Simulation summary

Calculations on CsTbZnSe₃ [#63] with HSEsol (remark: 4f levels left out) yield a theoretical least direct gap of 2.99 eV.
Calculations on MoO₂(OH) [#36] with rev-vdW-DF2 yield a net moment of 0.00 μB per atom.